Calculated properties

1. BaKMo<sub>6</sub>Te<sub>6</sub> (P-6): optB88-vdW volume 27.0 Å³/atom
2. (110) CoMoNb<sub>2</sub> surface (Fm-3m), film 8.8 angstroms in thickness: PBEsol E<sub>surf</sub> 2.56 J/m2
3. Ni<sub>4</sub>Ti<sub>3</sub> (R-3), Zr<sub>Ti</sub>, 1 of 12 replaced: r2SCAN mean density of states in a window of roughly ±0.4 eV centred on E<sub>F</sub> 0.759 states/eV per atom
4. Ag<sub>6</sub>Nb<sub>2</sub>Ta (R-3m): r2SCAN volume 17.1 Å³/atom
5. MgZnSSe (Pm), As substituting for Se (site 4 of 4), 1 in 8: r2SCAN unit cell dimension a 6.982 Å, b 3.950 Å, c lattice constant 13.18 Å, mean dopant-site bond length (CN = 4) 2.534 Å, relative change in volume per atom 0.085 %
6. CoNiCuAl3 (P4mm), (110) surface, 6.1 Å film: LDA mean density of states in a window of roughly ±0.2 eV centred on E<sub>F</sub> 0.598 states/eV per atom, spin polarization around the Fermi energy -14.68 %
7. Co<sub>3</sub>Hf<sub>2</sub>Mn (R-3m), neutral V<sub>Mn</sub>, 24-atom supercell: PBEsol mean density of states in a window of roughly ±0.4 eV centred on E<sub>F</sub> 1.123 states/eV per atom, spin polarization around the Fermi energy 1.97 %, M<sub>tot</sub> per cell 6.751 μB, highest spin magnetic moment among all atomic sites 1.738 μB
8. GaLiS<sub>4</sub>Zn<sub>2</sub> (I-42m), Cd<sub>Zn</sub>, 1 of 8 replaced: LDA (remark: doubtful: it includes the strain energy of another functional's geometry) substitutional energy 0.53 eV